K$_{2}$LaO$_{6}$At (1 1 0) (Fm$\bar{3}$m), 6.1 Å film by DFT-HSE06 → ionization energy 6.56 eV
CsNaPH (11$\bar{2}$0) (P3m1), 10.2 Å film by rMS-RPBEl → ionization energy 2.65 eV
RaAs$_{2}$O$_{6}$ (11$\bar{2}$0) (P$\bar{3}$1m), 9.9 Å film by HISS+SOC → ionization energy 8.65 eV
BaRuPtO$_{6}$ (11$\bar{2}$0) (P312), 7.9 Å film by r2SCAN+rVV10 → ionization energy 5.72 eV
Sn$_{3}$S$_{4}$Se$_{2}$, V$_\text{Se}^{×}$ in a sheet, 27-atom cell by HSE06@PBE (remark: doubtful) → ionization energy 6.15 eV
InGaSeTe (P6$_{3}$mc), isolated sheet, 3 layers by rVV10 (remark: doubtful) → ionization energy 5.68 eV
Si$_{4}$CGe$_{3}$ (1 0 0) (I$\bar{4}$2m), 13.1 Å film by DFT-HSE06 → ionization energy 5.05 eV
RbLiO (Pnma), (100) surface, 9.7 Å film by DFT-r2SCAN → ionization energy 2.43 eV
LuBiO$_{3}$ (11$\bar{2}$0) (R3c), 11.8 Å film by BEEF-vdW → ionization energy 6.04 eV
PbAt$_{2}$ (R$\bar{3}$m), isolated sheet, 3 layers by HISS+SOC → ionization energy 5.49 eV
La$_{5}$PSb$_{4}$ (1 0 0) (I4/mmm), 9.0 Å film by r2SCAN+D4 → ionization energy 3.53 eV
K$_{5}$AuCl$_{4}$ (1 1 0) (C2/m), 12.6 Å film by HSE12s+SOC → ionization energy 5.26 eV